Computed values

Q: What does B2GP-PLYP-D3(BJ)//ωB97X-D3(BJ) give for the gas-phase dissociative electron attachment e⁻ + AlMe(AsH3) → Al(AsH3) + CH3⁻ (remark: not checked against measurements)?
A: The thermodynamic energy threshold E_thr at 0 K is 2.89 eV.

Q: What does HSE06 give for Zr at the Si position complexed with an O monovacancy in alpha-quartz SiO2 (charge +1, spin 1/2, about C1 symmetry, nucleus: O with 2 Si at 1.61 Å, 3.77 Å from the atom with the most spin) (remark: this charge is never the stable one)?
A: The isotropic hyperfine interaction with the oxygen-17 nucleus is -2.22 MHz, the b(¹⁷O) in A∥ = a + 2b is -0.53 MHz, the CQ(¹⁷O) is -5.17 MHz, the electric field gradient asymmetry parameter is 0.27, the integrated spin magnetization in the atom's Voronoi volume is 0.004 electrons and the site-projected net spin of p character (PAW sphere) is 0.002 electrons.

Q: What does RPBE on r2SCAN geometries give for substitutional lithium on an ruthenium site in a-Ru50Ta50 (mean over sites) (remark: not checked against measurements; a learned potential made the glass; only 1 site gave a value; sites were chosen for an easy hop of the host's atom)?
A: The dopant–vacancy pair binding energy, adjacent Ru vacancy, positive if attractive is -0.11 eV and the migration energy for exchange with a neighbouring Ru vacancy is 0.41 eV.

Task: estimate the r2SCAN+rVV10 result for an F atom (bonded to Mo; F-Mo 1.87 Å) of intact adsorbed MoF6 on bare NiAl(110) (coverage 1.08 per nm²) (remark: partly dissociated, with a bond stretched by over 18%).
Answer: height above the topmost non-hydrogen atom of the adsorbate-free surface 3.8 Å

Q: What does HSE06 on r2SCAN+rVV10 geometries give for Ti-doped orthorhombic Pbcn Hf0.5Zr0.5O2 with 6.25% of cation sites doped (clamped to the polar phase's (111) plane at +3% biaxial strain, in its own lowest orientation, one quasi-random Hf15Zr15Ti2O64 cell) (remark: not checked against measurements)?
A: The calculated energy gap (counting any defect levels) is 5.14 eV.

Task: estimate the HSE06 on r2SCAN geometries result for a Zn atom (bonded to 4 O; 3.49 Å from the defect) at an O vacancy holding two H (charge +2; as one H on metal and a hydroxyl; the missing O was bonded to 2 In, 1 Ga and 1 Zn; nearest metals Ga at 1.9 Å, In at 2.2 Å, In at 2.6 Å, Zn at 2.6 Å and Zn at 3.5 Å) in low-density amorphous InGaZnO4 (4.75 g/cm³) (remark: such values missed their lab check; a learned potential made the glass; the sign means little, as η is near 1).
Answer: ⁶⁷Zn quadrupolar coupling constant C_Q -18.7 MHz

Q: What does r2SCAN+rVV10 give for CF3COOH adsorbed on H-terminated Si(100)-(2×1) with one H per dimer atom (coverage 0.85 per nm², intact) (remark: at best metastable, as a reacted form is lower in r2SCAN+rVV10)?
A: The Bader charge on the adsorbate (net, positive for electron loss) is -0.06 e and the ΔE_vac on adsorption is 0.10 eV.

Q: What does GGA-PBEsol give for tetragonal (P42/nmc) HfO2 with Mg on 3.12% of the cation sites and compensating vacancies on 1.56% of the O sites (clamped to the polar phase's (001) plane at +1% biaxial strain, in its own lowest orientation, one quasi-random Hf31MgO63 cell) (remark: not checked against measurements; the tetragonal cell is distorted, and is tetragonal only on average)?
A: The mean electronic dielectric constant is 5.03.

Q: What does harmonic transition-state theory on rev-vdW-DF2 give for HCO(a) → CH(a) + O(a) on the Mo(111) facet (remark: this method missed its lab check on barriers)?
A: The log10 of the forward rate constant in s⁻¹ at 200 °C is 8.6, the log10 of the forward rate constant in s⁻¹ at 300 °C is 9.4, the log10 of the forward rate constant in s⁻¹ at 400 °C is 9.9 and the log10 of the reverse rate coefficient in s⁻¹ per surface site at 300 °C, for unit coverages of the reacting species is -3.9.

Task: estimate the PBEsol on HSE06 geometries result for an oxygen divacancy in ordered Hf0.5Zr0.5O2 (space group Pc) (polar orthorhombic phase, Hf and Zr in alternate (001) planes, charge -1, spin 1/2, on the O site with 2 Hf and 2 Zr at a mean 2.19 Å and the O site with 2 Hf and 2 Zr at a mean 2.19 Å, about C1 symmetry, nucleus: Zr with 6 O at 2.07 to 2.24 Å, 3.4 Å from the atom with the most spin) (remark: not checked against measurements; this charge is never the stable one).
Answer: quadrupolar coupling constant of ⁹¹Zr -34.5 MHz

Task: estimate the rev-vdW-DF2 result for Ti(CH3NCH2)(N(CH3)2)3 adsorbed on Si-terminated C49-TiSi2(021) (axes a < c < b).
Answer: Bader charge on the adsorbate (net) -1.25 e, adsorption-induced work function shift Δφ for a surface area of 1.9 nm² per adsorbate -1.24 eV and maximum harmonic vibrational wavenumber of the adsorbate 3032 cm⁻¹

Task: estimate the r2SCAN-D4//PBE0-D3(BJ) result for the gas-phase reaction Ru(thd)2(CO)2 + NH3 → Ru(NH2)(thd)(CO)2 + Hthd (thd: 2,2,6,6-tetramethyl-3,5-heptanedionato) (remark: not checked against measurements).
Answer: enthalpy change of the reaction at 298 K 140.3 kJ mol⁻¹

Task: estimate the B3LYP-D4/C-PCM result for the second transition state in the aqueous cleavage of the Si-F bond of SiH2(SiH3)-F (a cluster model of silicon after a halogen's etch) by water (helped by HF) (3 further explicit waters, etchant at 1 mol/L, associative path; at this point: Si-F breaks and 2 H transfers).
Answer: Si–F_LG distance (LG: leaving group) 1.922 Å and imaginary-mode frequency νi (magnitude) 434 cm⁻¹

Task: estimate the scalar-relativistic r2SCAN result for a pair of neutral F and K atoms in vacuum (lowest electronic state found, the interaction energy over the bare nuclei's repulsion) (remark: not checked against measurements).
Answer: ratio of the interatomic potential to the unscreened nuclear Coulomb repulsion at 0.9 Å 0.0184, ratio of the interatomic potential to the unscreened nuclear Coulomb repulsion at 1 Å 0.0128, ratio of the interatomic potential to the unscreened nuclear Coulomb repulsion at 1.1 Å 0.00902, ratio of the interatomic potential to the unscreened nuclear Coulomb repulsion at 1.2 Å 0.00623, ratio of the interatomic potential to the unscreened nuclear Coulomb repulsion at 1.3 Å 0.00388 and ratio of the interatomic potential to the unscreened nuclear Coulomb repulsion at 1.4 Å 0.00185

Task: estimate the transition-state theory on r2SCAN+rVV10 result for the reaction [C4H9S]* + AlCl3 → Cl* + [C4H9S]AlCl2 at a full inhibitor layer of butanethiol (bound by BuSH → C4H9S* + ½ H2; 5.7 per nm²) on bare Ru(0001) (1.57 nm² cell, gas at 10 Pa) (remark: not checked against measurements; from a constrained structure, not a true saddle; the separated products may be too high; the top may be a constrained point on the way into the layer; with estimated vibrations).
Answer: log10 of the net turnover frequency in s⁻¹ at 150 °C, neglecting competing reactions -16.7, log10 of the net turnover frequency in s⁻¹ at 250 °C, neglecting competing reactions -13.4 and log10 of the net turnover frequency in s⁻¹ at 350 °C, neglecting competing reactions -11.2

Q: What does transition-state theory on r2SCAN+rVV10 give for the reaction [C6H6N]* + HfI4 → I* + [C6H6N]HfI3 at a full inhibitor layer of aniline (bound by aniline + OH* → C6H6N* + H2O; 4.2 per nm²), less one molecule per cell, on amorphous HfO2 with 6.7 OH per nm² (1.19 nm² cell, gas at 10 Pa) (remark: not checked against measurements; from a constrained structure, not a true saddle; in the adsorbed product the ligand only bridges to the surface; one patch of a glass that a learned potential made; the constraint may raise the top; with estimated vibrations)?
A: The common logarithm of the rate coefficient for the reverse process (per second) at 250 °C is 10.6.